Calculated properties

The reaction GeH4(g) + H* → GeH3* + H2(g) (exchange with a surface group; the molecule's Ge atom gives one of its own H atoms to the leaving group, and takes the surface's) at a surface Si atom that is rebonded to a step on stepped Si(001)-2x1:H surface, SB steps, rebonded edge structure (4.73 nm² simulation cell) was studied in transition-state theory on rev-vdW-DF2//r2SCAN+rVV10 (remark: not checked against measurements), where its log rate (base 10, s⁻¹ per free site) with the gas at 1 Torr as the initial state, at 400 °C equals -7.7, its log rate (base 10, s⁻¹ per free site) with the gas at 1 Torr as the initial state, at 600 °C equals -4.7, its log rate (base 10, s⁻¹ per free site) with the gas at 1 Torr as the initial state, at 800 °C equals -2.8, its log rate (base 10, s⁻¹ per free site) with the gas at 1 Torr as the initial state, at 1000 °C equals -1.4 and its log10 of the rate constant in s⁻¹ from the adsorbed state at 400 °C equals -0.2. Within transition-state theory on HSE06-D3(BJ)//r2SCAN+rVV10 with a ωB97M-V cluster correction, the etch step (*O)2SiF2 + H(g) → (*O)SiHF2 + *O• (H• breaking the Si-O back bond, from the Si side; once the site has reacted with 1 HF) on α-cristobalite SiO2(101) with 4.9 single silanols per nm² (1.63 nm² cell) (remark: r2SCAN+rVV10 missed its lab check on barriers; semilocal DFT tends to lower or remove radicals' barriers) is found to have a lg(r/s⁻¹) per free surface site at 25 °C, starting from the gas at a pressure of 1 Torr of -41.6, a lg(r/s⁻¹) per free surface site at 250 °C, starting from the gas at a pressure of 1 Torr of -21.5 and a lg(r/s⁻¹) per free surface site at 600 °C, starting from the gas at a pressure of 1 Torr of -10.9.